First-principles data

Crystal, Space group, Case, Theory, Remark, Result
HfSnO4, P2/c, "(111) surface, against: InP", r2SCAN, about 0.3 eV less on a face of like energy, semilocal ionisation potential IP = E_vac − EV 7.78 eV; semi-local DFT electron affinity (EA) 3.67 eV
TiGeSi, "Cmcm, No. 63", -, r2SCAN, -, density 5.42 g/cm³; E_hull (compound itself excluded from the hull) 83 meV per atom; cohesive energy Ec 4.86 eV/atom; total density of states (TDOS) at EF 0.28 per eV per atom
titanium technetium sulfide (Ti15TcS32), "Cm, No. 8", -, r²SCANh, -, volume per atom 19.7 Å^3/atom
In4Se3S2, "C2/m, No. 12", -, HSE06, -, calculated VBM–CBM gap 1.88 eV
Cu3AsSe2S2(11-1) surface, "C2, No. 5", -, r2SCAN, -, surface energy 0.33 J m⁻²
magnesium tantalum oxide (Mg3Ta2O8), "C2/c, No. 15", -, r2SCAN, -, bulk modulus B0 110 GPa
Mn-Fe-Rh compound Mn2FeRh, "F-43m, No. 216", -, r2SCAN, -, calculated VBM–CBM gap 0.00 eV
RhGe7Te16, "C2, No. 5", -, r²SCAN+rVV10, -, bulk modulus B0 22 GPa
Bi14Mo5O36, C2, -, r2SCAN, -, enthalpy of formation -1.67 eV/atom
ordered CdTe0.2S0.8(120) surface, "I-4, No. 82", -, r²SCAN+rVV10, -, ionization energy 6.02 eV
CaSn4Te5, I4/mmm, -, rev-vdW-DF2, -, density 5.91 g/cm³; E_hull (compound itself excluded from the hull) 10 meV per atom
PdIrO4, P2/m, -, r2SCAN, -, volume per atom 10.7 Å^3/atom